Task: estimate the r2SCAN+rVV10 result for an Cu cluster (n = 2) deposited on α-cristobalite SiO2(101) with 4.9 Q³ (single) silanols per nm² (lowest-energy structure lying parallel to the surface) (remark: may include a change of the surface itself).
Answer: minimum Cu-Cu interatomic distance in the cluster 2.20 angstrom, d_min(O_surf) 1.94 angstrom, net atomic charge summed over the cluster, Bader method 0.13 e, net Hirshfeld spin moment of the cluster 0.0 μ_B and cluster–substrate binding energy excluding the relaxation of the detached cluster (positive = bound) 1.37 eV

Task: estimate the RPBE//r2SCAN+rVV10 result for the etch step (*Ge)2(*GeCl)SiCl → the surface without it + SiCl2(g) (SiCl2 leaving, with its neighbour's Cl; Ge in place of three of the site's Si neighbours) on silicon (100)-(2×1) with a single chlorine on each dimer atom (in-plane supercell area: 1.18 nm2) (remark: not checked against measurements; for the first to leave a perfect terrace).
Answer: surface reaction energy before product desorption 3.02 eV

Task: estimate the DFT (r2SCAN) result for Br interstitial migration in β-Ga2O3 (path: the lowest for long-range travel along one line, charge +1) (remark: not checked against measurements).
Answer: migration energy Em at ΔV/V0 = -1.5% (hydrostatic) 0.076 eV, migration energy Em at ΔV/V0 = +1.5% (hydrostatic) 0.158 eV, activation energy for migration under +2% biaxial strain in the (001) plane 0.162 eV, hopping barrier at ε = -1% under uniaxial stress σ ∥ [100] 0.188 eV and hopping barrier at ε = +1% under uniaxial stress σ ∥ [100] 0.046 eV

Q: What does a collision-limit estimate on ωB97M(2)//PBE0-D3(BJ) give for the gas-phase reaction PtCl2(tmeda) → PtCl(tmeda) + Cl (tmeda: tetramethylethylenediamine) (remark: not checked against measurements)?
A: The upper bound on log10(k∞/s⁻¹) at 200 °C is -26.2, the upper bound on log10(k∞/s⁻¹) at 300 °C is -18.5 and the upper bound on log10(k∞/s⁻¹) at 400 °C is -13.1.

Task: estimate the scalar-relativistic r2SCAN result for a free pair of neutral palladium and lutetium atoms (lowest-lying state found, rV(r)/(Z_1Z_2) in atomic units) (remark: not checked against measurements).
Answer: ratio of the interatomic potential to the unscreened nuclear Coulomb repulsion at 0.35 Å 0.0805, ratio of the interatomic potential to the unscreened nuclear Coulomb repulsion at 0.4 Å 0.0628, ratio of the interatomic potential to the unscreened nuclear Coulomb repulsion at 0.45 Å 0.0491, ratio of the interatomic potential to the unscreened nuclear Coulomb repulsion at 0.5 Å 0.0382, ratio of the interatomic potential to the unscreened nuclear Coulomb repulsion at 0.6 Å 0.0243 and ratio of the interatomic potential to the unscreened nuclear Coulomb repulsion at 0.7 Å 0.0160

Task: estimate the DFT (r2SCAN) result for HfO2 [P21/c] (monoclinic baddeleyite phase, a < b < c, β = 100°, strained along the (001) normal, all other strain components zero).
Answer: true stress σ at a tensile strain of 1.2% 3.49 GPa, true stress σ at a tensile strain of 3% 9.08 GPa, true stress σ at a tensile strain of 4.5% 13.2 GPa, true stress σ at a tensile strain of 6% 16.6 GPa, true stress σ at a tensile strain of 6.8% 17.3 GPa and true stress σ at a tensile strain of 7.5% 17.0 GPa

Task: estimate the harmonic transition-state theory on RPBE//rev-vdW-DF2 result for the reaction Ru(CO)* → Ru* + CO* on Ru(0001) precovered with 9.8 CO per nm² (periodic surface cell of 1.02 square nanometres) (remark: an adsorbed state may be short-lived; only an estimate, as no saddle converged; may be too fast, as any rise to the separated fragments isn't counted).
Answer: lg(k_fwd/s⁻¹) at 200 °C 10.7, lg(k_fwd/s⁻¹) at 300 °C 11.1 and lg(k_fwd/s⁻¹) at 400 °C 11.3

Task: estimate the r2SCAN-D4//ωB97X-D3(BJ) result for the gas-phase ligand-exchange reaction Si(OCH3)4 + Si2H6 → SiH(OCH3)3 + CH3OSiH2SiH3 (remark: not checked against measurements).
Answer: enthalpy of activation at 298 K (singlet pathway, from separated reactants) 102.9 kJ/mol

Task: estimate the BEEF-vdW + harmonic transition-state theory on rescaled rev-vdW-DF2 geometries and vibrations result for H diffusion into the Co/Si-terminated CoSi2(110) surface (hydrogen coverage 1.2 nm⁻², from the most favorable site on the surface to the most favorable one at most 2.15 Å beneath it, neglecting quantum tunneling) (remark: not checked against measurements).
Answer: decadic logarithm of the 200 °C rate coefficient in s⁻¹ 1.6, decadic logarithm of the 300 °C rate coefficient in s⁻¹ 3.7 and decadic logarithm of the 400 °C rate coefficient in s⁻¹ 5.1

Task: estimate the DFT (r2SCAN) result for H trapped at a vacancy of Si in TiSi2 [Fddd] (H next to 1 Si and 2 Ti, including the vacancy's formation, H taken from H2 gas, removed Si referred to the pure element) (remark: not checked against measurements).
Answer: energy of solution ΔE_sol (ZPE not included) 2.24 eV and ZPE-corrected solution energy 2.28 eV

Q: What does a collision-limit estimate on PBE0-D3(BJ) with Lindemann falloff give for the gas-phase reaction Al(EtCp)(CH3)2 → Al(CH3)2 + EtCp (remark: not checked against measurements)?
A: The common logarithm of an upper bound to k in s⁻¹ at 300 °C, N2 bath gas at 100 Pa is -9.3.

Q: What does ωB97M-V//ωB97X-D3(BJ) give for dissociative ionization of gas-phase GeCl2(C2H4) by electron impact to give GeCl(C2H4)⁺ + Cl + 2e⁻ (remark: not checked against measurements)?
A: The minimum energy thermochemically required for the reaction at 0 K is 10.68 eV.

Task: estimate the optB88-vdW on rev-vdW-DF2 geometries result for an ordered monolayer of the carboxylic acid C11H5F17O2 (R-COOH → RCOO* + ½ H2, R = 1H,1H,2H,2H-perfluorodecyl) on bare Cu(111) (remark: not checked against measurements; a small difference, which magnifies errors).
Answer: reaction energy ΔEr per molecule inserted into the monolayer (from 2.60 to 3.04 molecules/nm², negative if downhill) -3.0 eV and reaction energy ΔEr per molecule inserted into the monolayer (from 3.04 to 3.64 molecules/nm², negative if downhill) -2.3 eV

Task: estimate the DFT (PBEsol) result for C interstitial migration in α-quartz GeO2 [P3121] (path: the lowest for long-range travel along one line, charge 0) (remark: a rival form or path lies close; not checked against measurements).
Answer: pressure derivative of the migration barrier, dE_m/dP 4.1 Å3, rate of change of the diffusion barrier with equibiaxial tensile strain in the (001) plane -95 meV/%, lower limit over orientations of the slope of hopping barrier versus tensile strain, uniaxial loading along [100] -41 meV/% and maximum strain derivative of the migration barrier over orientations, uniaxial stress along [100] (tensile strain positive) -16 meV/%

Q: What does DFT (r2SCAN) give for an O atom (bonded to 1 Ga and 3 Zn; 2.63 Å from the defect) at an O vacancy (charge 0; the missing O was bonded to 2 In and 2 Zn; nearest metals In at 1.7 Å, In at 2.2 Å, Zn at 2.2 Å, Zn at 2.6 Å and In at 3.4 Å) in amorphous multicomponent oxide with In, Ga and Zn cations in a mole ratio of 4:2:3 (remark: such values missed their lab check; a learned potential made the glass)?
A: The ¹⁷O QCC (C_Q) is 1.65 MHz and the asymmetry parameter η of the electric field gradient tensor is 0.74.

Q: What does DFT (r2SCAN) give for slip by 1/3[-12-10] on (10-10) in CdS [P63mc] (between atomic planes 1.20 Å apart, between its closer planes) (remark: not checked against measurements)?
A: The unstable stacking fault energy γ_usf with relaxation only normal to the slip plane is 983 mJ/m², the fraction of the full slip at which the generalized stacking fault energy peaks, relaxed only along the normal is 0.5 and the maximum restoring stress, relaxation along the plane normal only is 11.52 GPa.